First-principles data

Q: What does r2SCAN meta-GGA give for N on O's site next to a vacancy of Mg in MgO in Fm-3m (in its lowest form at each charge) (remark: the supercell may bias an open shell's anisotropy; not checked against measurements)?
A: The minimum dE_f/dε over defect orientations for biaxial tensile strain in the (001) plane, q = -1, EF at the VBM is -101 meV/%, the max. slope of formation energy vs. (001) biaxial tensile strain across orientational variants of the defect, q = -1, EF = VBM is -47 meV/%, the rate of change of the formation energy with uniaxial-stress tensile strain along [110], q = -1, Fermi energy at the valence band edge, lowest value over orientations is -85 meV/% and the max. dE_f/dε over orientations (uniaxial stress ∥ [110], tensile ε > 0, q = -1, EF = E_VBM) is -11 meV/%.

Q: What does HSE06 hybrid DFT give for the C–B complex (C_Si–B_Si) in quartz (SiO₂) in P3₂21 (in its lowest form at each charge) (remark: the supercell may bias an open shell's anisotropy; not checked against measurements)?
A: The strain derivative of the formation energy in charge state 0 under tensile biaxial strain in the (001) plane is 67 meV/%, the strain derivative of the defect formation energy for uniaxial stress along [100] (tensile strain positive), charge state 0, minimum over defect orientations is -5 meV/% and the maximum ∂E_form/∂ε over orientations, uniaxial tension along [100] with lateral relaxation, charge state 0 is 77 meV/%.

Q: What does HSE06 hybrid DFT give for vanadium replacing Hf in monoclinic HfO₂ (in its lowest form at each charge) (remark: the supercell may bias an open shell's anisotropy; not checked against measurements)?
A: The biaxial strain coefficient of the formation energy ((001) plane, tensile strain positive) in charge state -1, Fermi energy at the valence-band maximum is 26 meV/% and the slope of defect formation energy vs. tensile strain, uniaxial stress along [100], charge -1, Fermi level at the valence band edge is -26 meV/%.

Q: What does HSE06 hybrid DFT give for Pt replacing Si (Pt_Si) in β-Si₃N₄ in P6₃/m (in its lowest form at each charge) (remark: the supercell may bias an open shell's anisotropy; not checked against measurements)?
A: The biaxial strain coefficient of the formation energy ((001) plane, tensile strain positive) in charge state +1, Fermi energy at the valence-band maximum is -142 meV/%, the rate of change of the formation energy with uniaxial-stress tensile strain along [100], q = +1, Fermi energy at the valence band edge, lowest value over orientations is -167 meV/% and the max. dE_f/dε over orientations (uniaxial stress ∥ [100], tensile ε > 0, q = +1, EF = E_VBM) is 41 meV/%.

Task: estimate the r2SCAN meta-GGA result for C on O's site next to Si on Hf's site in HfZrO4 in Pc (an ordered alloy, in its lowest form at each charge) (remark: the supercell may bias an open shell's anisotropy; not checked against measurements).
Answer: biaxial strain coefficient of the formation energy ((001) plane, tensile strain positive) in charge state +1, Fermi energy at the valence-band maximum -15 meV/% and slope of defect formation energy vs. tensile strain, uniaxial stress along [100], charge +1, Fermi level at the valence band edge -16 meV/%

Task: estimate the r2SCAN meta-GGA result for P replacing Al (P_Al) in alpha-Al₂O₃ (in its lowest form at each charge) (remark: the supercell may bias an open shell's anisotropy; not checked against measurements).
Answer: biaxial strain coefficient of the formation energy ((001) plane, tensile strain positive) in charge state -1, Fermi energy at the valence-band maximum -388 meV/% and slope of defect formation energy vs. tensile strain, uniaxial stress along [100], charge -1, Fermi level at the valence band edge -137 meV/%

Q: What does DD-r²SCAN give for an oxygen–indium divacancy (V_O–V_In) in InGaZnO₄ in P2/m (with its cations ordered, in its lowest form at each charge) (remark: the supercell may bias an open shell's anisotropy; not checked against measurements)?
A: The strain derivative of the formation energy in charge state 0 under tensile biaxial strain in the (001) plane is 60 meV/% and the dE_f/dε (uniaxial stress ∥ [100], tensile ε > 0, q = 0) is 60 meV/%.

Q: What does HSE06 hybrid DFT give for Mn replacing La (Mn_La) in A-type La₂O₃ (in its lowest form at each charge) (remark: the supercell may bias an open shell's anisotropy; not checked against measurements)?
A: The biaxial strain coefficient of the formation energy ((001) plane, tensile strain positive) in charge state -1, Fermi energy at the valence-band maximum is 75 meV/%, the rate of change of the formation energy with uniaxial-stress tensile strain along [100], q = -1, Fermi energy at the valence band edge, lowest value over orientations is 11 meV/% and the max. dE_f/dε over orientations (uniaxial stress ∥ [100], tensile ε > 0, q = -1, EF = E_VBM) is 13 meV/%.